Crystal  Symmetry  System  Method  Electronic density of states near the Fermi level (within about 0.4 eV) [states/eV per atom]
Nb₄AlB  P4/mcc, tetragonal  -  r2SCAN+rVV10  0.534
δ-WN  P6̄m2, hexagonal  point defect Sr_W, 1-in-18 replacement  DFT (r2SCAN)  0.358
Hf3C2O  C2/m  -  DFT (PBEsol)  0.240
TaPt₂Se₅Te  Cm, monoclinic  -  vdW-DF3-opt1  0.330